First-principles data

Task: estimate the DFT (PBE) result for InAlN2 (No. 31) (ε_biax = -3% in the (001) plane).
Answer: maximum first-shell In–neighbour separation r_max 2.162 Å and out-of-plane strain normal to (001) 2.055 %

Q: What does DFT (PBEsol) give for Sc4InN5 (No. 12) (uniaxial strain ε = -0.8% along [001])?
A: The maximum first-shell In–neighbour separation r_max is 2.313 Å and the mean strain normal to the load axis is 0.164 %.

Task: estimate the DFT (PBE) result for In2PAs (No. 31) (uniaxial strain ε = -1% along [100]).
Answer: maximum first-shell In–neighbour separation r_max 2.668 Å and mean strain normal to the load axis 0.266 %

Q: What does DFT (PBE) give for In2GaAl3N6 (No. 8) (ε_biax = +1.5% in the (001) plane)?
A: The maximum first-shell In–neighbour separation r_max is 2.200 Å and the out-of-plane strain normal to (001) is -1.135 %.

Q: What does DFT (PBEsol) give for In2Ga3AlN6 (No. 8) (ε_biax = -1.5% in the (100) plane)?
A: The maximum first-shell In–neighbour separation r_max is 2.172 Å and the out-of-plane strain normal to (100) is 0.755 %.

Q: What does r2SCAN meta-GGA give for RbAgIn2Br8 (P-1) (at 4 GPa)?
A: The maximum first-shell In–neighbour separation r_max is 2.800 Å and the relative change in volume ΔV/V0 is -12.15 %.

Task: estimate the DFT (PBEsol) result for InGa3Al2N6 (Cm) (+2% uniaxial strain along [100]).
Answer: maximum first-shell In–neighbour separation r_max 2.142 Å and mean strain normal to the load axis -0.530 %

Q: What does DFT (PBE) give for InGaPAs (No. 25) (ε_biax = +0.75% in the (001) plane)?
A: The maximum first-shell In–neighbour separation r_max is 2.639 Å and the out-of-plane strain normal to (001) is -0.706 %.

Task: estimate the DFT (PBE) result for In4Te3S (No. 65).
Answer: maximum first-shell In–neighbour separation r_max 3.683 Å

Task: estimate the PBE+D3(BJ) result for In2TeSe (No. 8) (ε_biax = -1.2% in the (001) plane).
Answer: maximum first-shell In–neighbour separation r_max 2.841 Å and out-of-plane strain normal to (001) 0.907 %

Q: What does r2SCAN meta-GGA give for ScIn2N3 (No. 36) (uniaxial strain ε = -0.5% along [001])?
A: The maximum first-shell In–neighbour separation r_max is 2.178 Å and the mean strain normal to the load axis is 0.160 %.

Q: What does r2SCAN meta-GGA give for In7AlN8 (Pm) (+0.5% biaxial strain in the (001) plane)?
A: The maximum first-shell In–neighbour separation r_max is 2.266 Å and the out-of-plane strain normal to (001) is -0.365 %.

Task: estimate the r2SCAN meta-GGA result for YSc4InN6 (No. 38).
Answer: maximum first-shell In–neighbour separation r_max 2.324 Å

Task: estimate the DFT (PBEsol) result for Au3InSb (No. 10) (uniaxial strain ε = -3% along [001]).
Answer: maximum first-shell In–neighbour separation r_max 3.479 Å and mean strain normal to the load axis 1.244 %

Task: estimate the DFT (PBE) result for In3AlNSb3 (No. 25) (ε_biax = -0.5% in the (001) plane).
Answer: maximum first-shell In–neighbour separation r_max 2.827 Å and out-of-plane strain normal to (001) 0.626 %

Q: What does r2SCAN meta-GGA give for In3Ga (No. 65) (ε_biax = -3% in the (100) plane) (remark: doubtful)?
A: The maximum first-shell In–neighbour separation r_max is 3.300 Å.